* thermal ALD cycle RuOF4 / purge / HCHO / purge for Ru on Ru(0001), doses: 10 Pa for 2 s then 100 Pa for 10 s, with 5 s purges: a mean-field microkinetic model on r2SCAN+rVV10//rev-vdW-DF2 (worse than guessing on published processes) (remark: this model missed its lab check; depends on steps whose barriers are unknown; no growth of Ru, with solid RuO2 favoured; that may be false, as this functional puts deposition too far uphill) net Ru deposition per ALD cycle at 100 °C 0.00 atoms/nm²